DFT results

CoBiS3 (C2/m) by r2SCAN+rVV10 (remark: doubtful) => hole eff. mass (directional harmonic avg.) 1.377 m_e
La2OSeF2 (R-3m), P = 16 GPa by r2SCAN meta-GGA => hole eff. mass (directional harmonic avg.) 1.264 m_e